| crystal | symmetry | method | net magnetic moment μ [μB/atom] | experiment |
|---|---|---|---|---|
| NaCaVO4 | #63 | r²SCAN | 0.0 | - |
| LiNbMoO6 | #113 | PBE | 0.0 | - |
| Cu2AlBS4 | #121 | HSE06 | 0.0 | - |
| BeGeF4 | P21/m | r²SCAN | 0.0 | - |
| LaGeBr | #164 | vdW-DF-cx | 0.0 | - |
| NiFe2O4 | Pmma | r²SCAN | 0.0 | NiFe2O4 (inverse spinel, Fd-3m): saturation moment per atom = 0.329 μB (0 K) |
| NaPd2InO6 | #63 | r²SCAN | 0.0 | - |
| MnGaO3 | #9 | r²SCAN+U | 0.8 | - |